First-principles data

| Crystal | System | Functional | Remark | Minimum bond length from adsorbed-species silicon to surface nickel [angstrom] | Minimum bond length from adsorbed-species hydrogen to surface nickel [angstrom] | Minimum bond length from adsorbed-species iodine to surface nickel [angstrom] | Longest I-Si bond length in the adsorbate [angstrom] | Longest Si-H bond length in the adsorbate [angstrom] |
|---|---|---|---|---|---|---|---|---|
| SiH2I2 adsorbate on delta-Ni2Si(100) indexed with b < a < c, Ni termination, precovered with CO at 5.7 nm⁻² | periodic surface cell of 1.05 square nanometres | rev-vdW-DF2 | the layer rearranges into a higher form than its reference, and a lower one may exist; it may split as it lands | 2.28 | 1.55 | 2.52 | 2.90 | 1.80 |